DFT results

According to r2SCAN, YPdAs in P63mc has a shear modulus of 42 GPa and a Young's modulus of 111 GPa.